First-principles data

When BaRh₂GaAs in I4mm, no. 107 is calculated with DFT-HSE06, the calculated band gap is 0.00 eV.
When antimony nitride in C2/m, no. 12 is calculated with HSE06+D3(BJ), the calculated band gap is 1.76 eV.
We ran AM05 on LuSbO₄ in I4₁/a, no. 88 (on the lattice of LaSbO4) and found that its calculated band gap is 1.94 eV.
When ScZrP in P4/nmm, no. 129 is calculated with DFT-HSE06, the calculated band gap is 0.00 eV.
When InBiTa2O8 in P-1 (+0.8% biaxial strain in the (001) plane) is calculated with RS-DDH+SOC, the calculated band gap is 4.58 eV.
Measurements on Mg0.5Zn0.5O (alloy) find a band gap of 4.5 eV (film, metastable solid solution). When MgZnO₂ in P4/nmm, no. 129 (at 4.5 GPa) is calculated with optB88-vdW, the calculated band gap is 2.22 eV.
We ran DD-r2SCANH on zirconium germanate in Cmmm, no. 65 (-1.5% uniaxial strain along [100]) and found that its calculated band gap is 3.85 eV.
When LiCuHgPbTe₄ in I4̄, no. 82 is calculated with DFT-r2SCAN, the calculated band gap is 0.00 eV.
We ran DFT-HSE06 on LiRu₂Si in Fm3̄m, no. 225 (on the lattice of LiCo2Si) and found that its calculated band gap is 0.00 eV.
When BaMgAl₃ in I4̄m2, no. 119 is calculated with DFT-HSE06, the calculated band gap is 0.00 eV.
When Sr2ScO3Cl in P4/nmm (+1.5% uniaxial strain along [110]) is calculated with DFT (LDA), the calculated band gap is 3.77 eV.
When TiNbC₂ in Pmm2, no. 25 (on the lattice of WNbC2) is calculated with DFT-PBEsol, the calculated band gap is 0.00 eV.
When PtS₂Cl₆ in P1̄, no. 2 (at 2 GPa) is calculated with HSE06+D3(BJ), the calculated band gap is 3.05 eV.
When HfRuPdGa in I4̄m2, no. 119 is calculated with TM, the calculated band gap is 0.00 eV.
When BaSrMg in F-43m is calculated with HISS, the calculated band gap is 0.00 eV.
When MoSi₃C₄ in P3m1, no. 156 is calculated with DFT-HSE06, the calculated band gap is 0.00 eV.
We ran DFT (LDA) on NaLiAgAs in F4̄3m, no. 216 and found that its calculated band gap is 0.00 eV.
When In₂Al₃As₅ in R3m, no. 160 is calculated with r2SCANh+SOC, the calculated band gap is 1.59 eV.
We ran DD-r2SCANH on sodium bifluoride in Pnnm, no. 58 and found that its calculated band gap is 14.07 eV.
We ran DD-r2SCANH on SrLa2SnO6 in R3 (on the lattice of CaLa2SnO6) and found that its calculated band gap is 6.66 eV.
When LaBiRuAlO₆ in R3, no. 146 (at 12 GPa) is calculated with rev-vdW-DF2, the calculated band gap is 0.00 eV.
When Zn₆S₅Te in Cm, no. 8 (+1% uniaxial strain along [010]) is calculated with DFT-HSE06, the calculated band gap is 1.88 eV.
When Ti₂WAl₉ in Fmmm, no. 69 is calculated with DFT-HSE06, the calculated band gap is 0.00 eV.
Experimentally, unstrained BP (adamantine, F-43m) has a band gap of 2.0 eV (300 K). We ran B1WC on zinc-blende BP in F-43m (+1% uniaxial strain along [110]) and found that its calculated band gap is 1.96 eV.
We ran DFT-r2SCAN on LuTi₂Ga₄ in I4/mmm, no. 139 and found that its calculated band gap is 0.00 eV.
We ran DFT (LDA) on ZnCd3P8 in P1 and found that its calculated band gap is 1.22 eV.
When B11 TiAg (+1.6% uniaxial strain along [110]) is calculated with DFT-PBEsol, the calculated band gap is 0.00 eV.
When Sn₂SiS₂Se₄ in P3m1, no. 156 (at 1 GPa) is calculated with HISS, the calculated band gap is 1.06 eV.
We ran DFT-r2SCAN on Ga₅Al₂As₄Sb₃ in R3m, no. 160 (-0.5% biaxial strain in the (10-10) plane) and found that its calculated band gap is 0.00 eV.
We ran DFT-HSE06 on Ni₆Cu₂C in Fm3̄m, no. 225 (on the lattice of Ni6Zn2C) and found that its calculated band gap is 0.00 eV.
When Heusler TaRu₂Al in Fm3̄m, no. 225 is calculated with SOGGA11, the calculated band gap is 0.00 eV.
We ran GW (G0W0 from r2SCAN) on Sr3Ti2SnO9 in P-3m1 and found that its calculated band gap is 4.39 eV.